single Mo adatom on Cu(111) with W in a quarter of its top layer by GGA-PBEsol (remark: the adatom is metastable, as it's lower once it enters or rearranges the surface; functionals disagree on its spin; the added element's arrangement is assumed) -> energy change on swapping places with a surface atom -1.737 eV
single Si atom adsorbed on Ir(110) by GGA-PBEsol -> energy change on swapping places with a surface atom 0.771 eV
single Co atom adsorbed on Zn(0001) by r2SCAN+rVV10 (remark: the adatom is metastable, as it's lower once it enters or rearranges the surface; functionals disagree on its spin) -> energy change on swapping places with a surface atom -1.683 eV
a single Co adatom on Mo(211) by r2SCAN+rVV10 (remark: functionals disagree on its spin; the slab's magnetism may be an artefact) -> energy change on swapping places with a surface atom 0.592 eV
single Ru adatom on Ta(110) with Pb in a quarter of its top layer by r2SCAN+rVV10 (remark: the added element's arrangement is assumed) -> energy change on swapping places with a surface atom -1.415 eV
single Cu adatom on Al(111) with In in a quarter of its top layer by r2SCAN+rVV10 (remark: the adatom is metastable, as it's lower once it enters or rearranges the surface; the added element's arrangement is assumed) -> energy change on swapping places with a surface atom -0.724 eV